| Formula | Space group | Case | Functional | Result |
|---|---|---|---|---|
| ordered LiGaTe<sub>1.5</sub>Se<sub>0.5</sub> | Fmm2 | - | PET-OMat-S (machine-learned potential) | S-wave velocity of the polycrystalline material 1.846 km s⁻¹; θ<sub>D</sub> from the mean sound velocity 200.4 K |
| ordered Si<sub>0.5</sub>Ge<sub>0.25</sub>Sn<sub>0.25</sub> | Pmm2 | biaxial ε<sub>∥</sub> = +2% on (001) ≡ {001}_tet | GGA-PBE | calculated E<sub>LUMO</sub> − E<sub>HOMO</sub> 0.074 eV |
| orthorhombic ZnGeN2 | Pna21 | (010) surface, 9.7 Å film | GGA-PBE | conduction band minimum below the vacuum level 4.46 eV |
| D019 Co<sub>3</sub>Mo | - | (10-10) slab, slab thickness = 4.4 Å | GGA-PBE | work function Φ 4.61 eV |